DFT results

| Compound | Case | Theory | Remark | Harmonic frequency ω [cm⁻¹] |
|---|---|---|---|---|
| α-cristobalite SiO2(101) with a single-silanol density of 4.9 nm⁻² | band of the Si-O stretch of O bonded to Hf and Si (mixed with the Hf-O stretch of O bonded to Hf and Si; motion of the slab's own bonds; one mode per cell) at the reacting site after the step O-Hf(C5H5)(NMe2)2* → O-HfH(C5H5)(NMe2)* + MeN=CH2 (earlier: HfCp(NMe2)3 binds at O-H and loses NMe2 as HNMe2), in-plane cell area of 1.6 nm² | DFT (PBEsol) | such values missed their lab check in r2SCAN+rVV10; the product may have lower forms | 1025 |